DFT results

Y3Au7Al4 (space group C2/m) by r2SCAN → real relative permittivity (n² − k²) at 633 nm -6.7, imaginary part of the dielectric function at 633 nm 17
Y3Ag3Ga8 (space group Immm) by r2SCAN → real relative permittivity (n² − k²) at 633 nm 0.89, imaginary part of the dielectric function at 633 nm 33
Sr2Pd2Ga3 (space group C2/m) by r2SCAN → real relative permittivity (n² − k²) at 633 nm -3.7, imaginary part of the dielectric function at 633 nm 14
EuPd2Cu3 (space group P6/mmm) by r2SCAN → real relative permittivity (n² − k²) at 633 nm -5.7, imaginary part of the dielectric function at 633 nm 14
LaMg2Zn (space group Cmcm) by r2SCAN → real relative permittivity (n² − k²) at 633 nm -13, imaginary part of the dielectric function at 633 nm 25
ordered LaCu2Sn0.5Ge1.5 (space group P-4m2) by r2SCAN → real relative permittivity (n² − k²) at 633 nm 1.4, imaginary part of the dielectric function at 633 nm 19
YSc2Ni4Si4 (space group Immm) by r2SCAN → real relative permittivity (n² − k²) at 633 nm 6.2, imaginary part of the dielectric function at 633 nm 20
Mg4CuGa (space group C2/c) by r2SCAN → real relative permittivity (n² − k²) at 633 nm -24, imaginary part of the dielectric function at 633 nm 23
ordered NbW1.5Mo1.5 (space group Immm) by r2SCAN → real relative permittivity (n² − k²) at 633 nm -2.7, imaginary part of the dielectric function at 633 nm 24
BiZrS2 (space group R-3m) by r2SCAN → real relative permittivity (n² − k²) at 633 nm -0.64, imaginary part of the dielectric function at 633 nm 5.6
CoSn4 (space group Fdd2) by r2SCAN → real relative permittivity (n² − k²) at 633 nm -3.8, imaginary part of the dielectric function at 633 nm 39
ScZr3Rh4 (space group Pmmm) by r2SCAN → real relative permittivity (n² − k²) at 633 nm -2.7, imaginary part of the dielectric function at 633 nm 11
AgPdSnSe4 (space group Imma) by r2SCAN → real relative permittivity (n² − k²) at 633 nm 4.3, imaginary part of the dielectric function at 633 nm 9.7
KLi6RhO6 (space group R-3m) by r2SCAN → real relative permittivity (n² − k²) at 633 nm 3.8, imaginary part of the dielectric function at 633 nm 5.2
PrPdPb (space group P-62m) by r2SCAN → real relative permittivity (n² − k²) at 633 nm -0.78, imaginary part of the dielectric function at 633 nm 20
Hf5Rh6Au (space group Immm) by r2SCAN → real relative permittivity (n² − k²) at 633 nm 3.1, imaginary part of the dielectric function at 633 nm 15
ScNbSi (space group I4/mmm) by r2SCAN → real relative permittivity (n² − k²) at 633 nm 2.0, imaginary part of the dielectric function at 633 nm 20
Ti2RuCu (space group P4/mmm) by r2SCAN → real relative permittivity (n² − k²) at 633 nm 3.5, imaginary part of the dielectric function at 633 nm 21
RhPtIn (space group P63/mmc) by r2SCAN → real relative permittivity (n² − k²) at 633 nm -4.6, imaginary part of the dielectric function at 633 nm 22
Ti5In (space group P-62m) by r2SCAN → real relative permittivity (n² − k²) at 633 nm -1.7, imaginary part of the dielectric function at 633 nm 22
WMo2Al8 (space group C2/m) by r2SCAN → real relative permittivity (n² − k²) at 633 nm 26, imaginary part of the dielectric function at 633 nm 16
Eu2BN2Cl (space group R-3m) by r2SCAN → real relative permittivity (n² − k²) at 633 nm 3.5, imaginary part of the dielectric function at 633 nm 3.3
ordered Hf0.5Ti0.5As0.5P0.5 (space group P-6m2) by r2SCAN → real relative permittivity (n² − k²) at 633 nm 5.5, imaginary part of the dielectric function at 633 nm 19
Ni10GeB3 (space group Fm-3m) by r2SCAN → real relative permittivity (n² − k²) at 633 nm -2.0, imaginary part of the dielectric function at 633 nm 22
Pd12Cu3Ga (space group P4/mmm) by r2SCAN → real relative permittivity (n² − k²) at 633 nm -13, imaginary part of the dielectric function at 633 nm 18
CaRhSb2 (space group P4/nmm) by r2SCAN → real relative permittivity (n² − k²) at 633 nm -5.4, imaginary part of the dielectric function at 633 nm 16
Pt6Zn8Al (space group R-3) by r2SCAN → real relative permittivity (n² − k²) at 633 nm -8.7, imaginary part of the dielectric function at 633 nm 9.1
La2AuSb (space group Cmcm) by r2SCAN+rVV10 → real relative permittivity (n² − k²) at 633 nm 5.4, imaginary part of the dielectric function at 633 nm 12
Y2ScIn (space group P4/mmm) by r2SCAN → real relative permittivity (n² − k²) at 633 nm -7.2, imaginary part of the dielectric function at 633 nm 16
YMg4Pd2 (space group P42/mnm) by r2SCAN → real relative permittivity (n² − k²) at 633 nm -16, imaginary part of the dielectric function at 633 nm 11
Sr2AuZn4Si3 (space group P-4m2) by r2SCAN → real relative permittivity (n² − k²) at 633 nm 7.1, imaginary part of the dielectric function at 633 nm 15
LaIrZnGe2 (space group I-4m2) by r2SCAN → real relative permittivity (n² − k²) at 633 nm 3.4, imaginary part of the dielectric function at 633 nm 19